First-principles data

| Formula | Space group | Method | Remark | Result |
|---|---|---|---|---|
| SrLa | P-6m2 | PET-MAD-S 1.6 (machine-learned potential) | - | lowest optical phonon at the zone centre (negative if imaginary) 44.46 cm⁻¹ |
| ordered In₀.₇₅Ga₀.₂₅Se₀.₇₅S₀.₂₅ | Pm, monoclinic | PET-OMat-S+D3(BJ) (machine-learned potential) | - | lowest optical phonon at the zone centre (negative if imaginary) 32.95 cm⁻¹ |
| ordered PtS₀.₅Te₀.₅ | R3m, rhombohedral | LDA | - | lowest optical phonon at the zone centre (negative if imaginary) 107.2 cm⁻¹ |
| LiO₄I | I4₁/a, tetragonal | MACE-MPA-0+D3(BJ) (machine-learned potential) | doubtful: it relaxed to a cell whose proportions differ from the given one's by over 8% | lowest optical phonon at the zone centre (negative if imaginary) 85.97 cm⁻¹ |
| LiSbTe₂ | P3̄m1, trigonal | PET-MAD-S 1.6 (machine-learned potential) | - | lowest optical phonon at the zone centre (negative if imaginary) 60.03 cm⁻¹ |
| Au₆Cu | R3̄m, rhombohedral | EAM (force field) | - | lowest optical phonon at the zone centre (negative if imaginary) 19.90 cm⁻¹ |
| MgBe3O4 | P3m1 | PBE | - | lowest optical phonon at the zone centre (negative if imaginary) 128.5 cm⁻¹; mean electronic relative permittivity 3.125 |
| PtCdPb | F4̄3m, cubic | MACE-MPA-0 (machine-learned potential) | - | lowest optical phonon at the zone centre (negative if imaginary) 92.47 cm⁻¹ |
| MgCd4S4Te | I-4m2 | PET-OMat-S+D3(BJ) (machine-learned potential) | - | lowest optical phonon at the zone centre (negative if imaginary) 25.70 cm⁻¹ |
| PdNiSi₂ | P2₁, monoclinic | MACE-MPA-0 (machine-learned potential) | - | lowest optical phonon at the zone centre (negative if imaginary) 86.87 cm⁻¹ |
| ordered InSe₀.₅S₀.₅ | R3m, rhombohedral | PET-OMAD-S+D3(BJ) (machine-learned potential) | - | lowest optical phonon at the zone centre (negative if imaginary) 39.92 cm⁻¹ |
| Zn5Se2Te3 | R3m | PET-MAD-S 1.6+D3(BJ) (machine-learned potential) | - | lowest optical phonon at the zone centre (negative if imaginary) 33.74 cm⁻¹ |